CaMgIn (P4/nmm, No. 129); HSE06 hybrid DFT; incompressibility 35 GPa
Ti3RuCN3 (Pmm2); DFT (PBEsol); incompressibility 286 GPa
PtPdAgZn (Pmmm, No. 47); DFT (PBEsol); incompressibility 179 GPa
AuCd (R-3m, No. 166); DFT (PBEsol); incompressibility 119 GPa
Y3CoAl3Sn2 (P-62m, No. 189); MACE-MPA-0 (machine-learned potential); incompressibility 79 GPa
CaF2 (Fm-3m), started as Immm; DFT (PBEsol); incompressibility 87 GPa [experiment: bulk modulus 88 GPa (cubic, polycrystal, 293 K)]
InGaAlAs3 (P3m1); DFT (PBEsol); incompressibility 65 GPa
Y2NiZnC (P4/mmm, No. 123); MACE-MPA-0 (machine-learned potential); incompressibility 83 GPa
Cs3OI (Pm-3m); PET-MAD-S 1.6 (machine-learned potential); incompressibility 18 GPa
SrIr3B2 (P6/mmm, No. 191); DFT (PBEsol); incompressibility 237 GPa
TaV5C3 (R3, No. 146); PET-MAD-S 1.6 (machine-learned potential); incompressibility 215 GPa
Cs2ThAu2Te4 (C2/m, No. 12); DFT (PBEsol); incompressibility 18 GPa